First-principles data

Within ωB97M-V/SMD//B3LYP-D4, Si-N bond breaking by HF2⁻(aq) in SiCN modeled as a SiF3-NHCH3 cluster (3 further explicit waters, etchant at 1 mol/L, an alternative to the lowest path found, associative path) (remark: this method missed its lab check; ωB97M-V's Si-N barriers are far below those from measured etch rates) is found to have a Gibbs free energy of activation ΔG‡ at 25 °C for the greatest climb from the reactants or any previously reached minimum of 59.8 kJ/mol. Within r2SCAN-D4/SMD//B3LYP-D4, Si nitride Si-N scission by HF (SiF3-N(SiH3)2 cluster, aqueous phase) (2 further explicit waters, etchant at 1 mol/L, associative path) (remark: this method missed its lab check; ωB97M-V's Si-N barriers are far below those from measured etch rates) is found to have a Gibbs free energy of activation ΔG‡ at 25 °C for the greatest climb from the reactants or any previously reached minimum of 26.1 kJ/mol and a log10 of the pseudo-first-order Eyring rate constant per bond in s⁻¹ at 25 °C and 1 mol/L etchant of 8.2.